DFT results

| Formula | Space group | Case | Functional | Remark | Result |
|---|---|---|---|---|---|
| AuTi | - | thin (110)-oriented layer, about 7 Å thick, with Cu for the outermost Au | DFT (LDA) | - | density of states within about 0.2 eV of the Fermi level 1.378 states/eV per atom; spin polarisation near the Fermi level -4.43 %; largest spin moment on one atom 0.689 μB |
| SnTaTe4 | P2/m | two-dimensional (2D) nanosheet, 2 layers | rVV10 | - | density of states within about 0.2 eV of the Fermi level 0.375 states/eV per atom |
| (110)-oriented bcc chromium surface | - | 4.0 Å film | DFT-PBE | doubtful | density of states within about 0.2 eV of the Fermi level 1.237 states/eV per atom |
| Ni3Sn | Pmmn | (100) surface, 6.3 Å film | DFT (LDA) | doubtful | density of states within about 0.2 eV of the Fermi level 1.129 states/eV per atom |
| (001)-oriented LiZn surface | Fd-3m | 8.9 Å film | rSCAN | - | density of states within about 0.2 eV of the Fermi level 0.362 states/eV per atom |
| dicobalt boride (Co2B) | I4/mcm | (101) facet, 6.5 Å film | DFT (LDA) | - | density of states within about 0.2 eV of the Fermi level 1.315 states/eV per atom; spin polarisation near the Fermi level -59.16 %; largest spin moment on one atom 1.186 μB |
| (010)-oriented Al5Cu4Ni surface | Cm | 6.1 Å film | DFT-PBEsol | doubtful | density of states within about 0.2 eV of the Fermi level 0.491 states/eV per atom |
| (001)-oriented MnP-type zirconium monotelluride surface | - | 10.5 Å film | DFT-PBEsol | - | density of states within about 0.2 eV of the Fermi level 0.924 states/eV per atom |
| (110)-oriented Al2NiRu surface | P4/mmm | 10.5 Å film | DFT-PBEsol | - | density of states within about 0.2 eV of the Fermi level 0.526 states/eV per atom |
| Cu2TlTe2 | I4/mmm | (100) surface, 5.9 Å film | DFT-r2SCAN | - | density of states within about 0.2 eV of the Fermi level 0.455 states/eV per atom |
| (10-10)-oriented ordered Hf0.5Ti0.5C surface | R-3m | 4.6 Å film | DFT-r2SCAN | - | density of states within about 0.2 eV of the Fermi level 0.777 states/eV per atom |
| Li2AgP | P63/mmc | - | DFT-PBEsol | - | density of states within about 0.2 eV of the Fermi level 0.071 states/eV per atom |
| (110)-oriented MgMnN2 surface | I-42d | 9.6 Å film | RPBE | doubtful | density of states within about 0.2 eV of the Fermi level 0.652 states/eV per atom |
| (11-20)-oriented delafossite CoO2Pt surface | - | 8.4 Å film | r²SCAN+rVV10 | - | density of states within about 0.2 eV of the Fermi level 0.384 states/eV per atom |
| Ni3Fe | Pmmn | (100) surface, 4.0 Å film | DFT-PBEsol | - | density of states within about 0.2 eV of the Fermi level 1.270 states/eV per atom; spin polarisation near the Fermi level -69.10 %; largest spin moment on one atom 2.864 μB |
| (010)-oriented S-Al2CuMg surface | - | 9.2 Å film | PBE+D3 | doubtful: the cell isn't fully relaxed | density of states within about 0.2 eV of the Fermi level 0.418 states/eV per atom |